Calculated properties

Calculations on TiNb₄In (Cmmm, orthorhombic) with r2SCAN yield a modulus of rigidity (G) of 52 GPa and a modulus of elasticity of 140 GPa.
With r2SCAN, we obtain for Mn₆Sn₂CN (P4/mmm, tetragonal) a magnetic moment per atom of 0.00 Bohr magnetons per atom.
With HSE06, we obtain for Mg(OH)F (Pnma, orthorhombic) a computed E_g (direct) of 6.99 eV.
With PBEsol, for the best-conducting or the mean polarisation, we obtain for Sm₃NiSi₂ (Pnma, orthorhombic) (wavelength: 633, thickness: 10) (remark: above a zero of ε1 at 0.58 eV that is too damped to count) an energy ħω_pl of the lowest plasma resonance (highest-conductivity or mean polarisation) of 14.11 eV.
Calculations on wurtzite-derived Zn₃WN₄ with r2SCAN yield a density of 7.43 g/cm³, an energy relative to competing phases of -188 meV atom⁻¹ and a cohesive energy (E_coh) of 4.36 eV per atom.
With r2SCAN+rVV10, we obtain for GaSi₂Sb (I4̄2d, tetragonal) a modulus of rigidity (G) of 47 GPa and a modulus of elasticity of 116 GPa.
With r2SCAN, we obtain for Pr₃Rh₇Pd₂ (R3̄m, rhombohedral) an avg. imaginary dielectric constant from band-to-band transitions (800–2500 nm) of 58.6, an average C_abs/V of a small sphere in water (λ = 700–1350 nm) of 3.5 μm² per μm³ and an average C_abs/V of a small sphere in water (λ = 400–700 nm) of 12.9 μm² per μm³.
Calculations on ZnBe2Te3 (Imm2) with r2SCAN yield a density of 5.26 g/cm³, an energy relative to competing phases of 10 meV atom⁻¹ and a cohesive energy (E_coh) of 3.13 eV per atom.
With an independent-particle absorption spectrum (r2SCAN+rVV10, shifted to G0W0's gap), we obtain for Sr2ZnSbP (Cmc21) (remark: by direct transitions alone, 1.29 eV above the indirect gap) an E(α = 1 μm⁻¹) of 2.25 eV.
With Meep, on r2SCAN, we obtain for MnIr₂ (Immm, orthorhombic) a photomask dense-line image contrast of 92.8 % and a mask's best-focus shift between two pitches of 12.6 nm.
Calculations on chalcopyrite AgAlSe₂ (I4̄2d, tetragonal) with G0W0 from r2SCAN (with r2SCAN's spin-orbit coupling added) yield a computed difference between the direct and fundamental band gaps (G0W0+SOC) of 0.00 eV.
With HSE06, we obtain for CaV3O7 (Pnma) (temperature: 300) a four-phonon scattering fraction for heat-carrying phonons at room temperature (BTE, HSE06) of 11.2 % and a Λ_50 at room temperature (phonon BTE, HSE06) of 28.1 nm.
With r2SCAN+rVV10, we obtain for Dy₂(CN₂)₃ (C2/m, monoclinic) a ΔH_f of -0.99 eV per atom.
With HSE06, we obtain for AgCrF₆ (P1̄, triclinic) (temperature: 300) a four-phonon scattering fraction for heat-carrying phonons at room temperature (BTE, HSE06) of 26.3 % and a Λ_50 at room temperature (phonon BTE, HSE06) of 7.6 nm.
Calculations on GaSn₂Bi (R3m, rhombohedral) with r2SCAN yield a transport spin polarization (negative if minority spins dominate) of 0.00 %, a minimum plasma frequency over all directions of 0.83 eV, a max. eigenvalue of the ω_p tensor of 1.09 eV, a ρλ product of 255.5 10⁻¹⁶ Ω m², a ρλ along the best axis of 221.7 10⁻¹⁶ Ω m² and a resistivity–mean free path product along the least favorable axis of 367.4 10⁻¹⁶ Ω m².
With r2SCAN+U, we obtain for KNiIO₆(112̄2) (P312, trigonal) (no spin) a surface formation energy of 0.64 J m⁻².